Computed values

## BeSnAsP (Cc)
r2SCAN+SOC results
remark: The undoped crystal's own electrons and holes change the coefficient by 10 μV/K or more up to 10¹⁸ per cm³ at 900 K, and the second set's often at heavier doping and lower temperature too. Those values hang on the gap, and on giving electrons and holes the same relaxation time. r2SCAN usually makes a gap too narrow. HSE06 gives these bands a gap of 1.34 eV
undoped Seebeck coefficient (600 K): 10 μV/K
undoped Seebeck coefficient (900 K): 10 μV/K